Computed values

At the LDA on r2SCAN+rVV10 geometries level, a shorted capacitor of polar (Pca21) Hf0.5Zr0.5O2 (001) between Ti-ended TiN(111) electrodes (8 cation planes thick, ordered alloy, rock-salt TiN strained to fit the film, single domain, polarization counted from cubic fluorite, with Sn in place of all the outermost cations at its top interface) (remark: not checked against measurements; an interface reacted; such voltages were far off in lab checks, mostly with the wrong sign) shows a built-in potential Vbi (n-type Schottky barrier at the top electrode minus that at the bottom, at D = 0) of 1.56 V.

At the LDA on r2SCAN+rVV10 geometries level, a Pca2_1 Hf0.5Zr0.5O2(001) ferroelectric capacitor with RuAl(110) top and bottom electrodes in short circuit (8 cation planes thick, ordered alloy, CsCl-type RuAl strained to fit the film, abrupt single-domain model, polarization counted from cubic fluorite, with 1/2 O removed for each outermost cation at its top interface) (remark: not checked against measurements; such voltages were far off in lab checks, mostly with the wrong sign) shows a built-in potential Vbi (n-type Schottky barrier at the top electrode minus that at the bottom, at D = 0) of -0.19 V.

At the LDA on r2SCAN+rVV10 geometries level, an orthorhombic (Pca2_1) Hf0.5Zr0.5O2(001) ferroelectric capacitor with W(110) electrodes at zero bias (8 cation planes thick, ordered alloy, bcc W strained to fit the film, single domain, polarization counted from cubic fluorite, with Ge in place of all the outermost cations at its top interface) (remark: not checked against measurements; an interface reacted; such voltages were far off in lab checks, mostly with the wrong sign) shows a built-in potential Vbi (n-type Schottky barrier at the top electrode minus that at the bottom, at D = 0) of 0.35 V.